CdI2-type HfSe$_2$, 2D form, thickness of 2 layers by PBE+D3(BJ) => cleavage energy E$_{cl}$ 0.45 J m⁻²
Y$_3$TlZnAsP$_3$ in R3m by HSE06@PBE => computed energy band gap 1.39 eV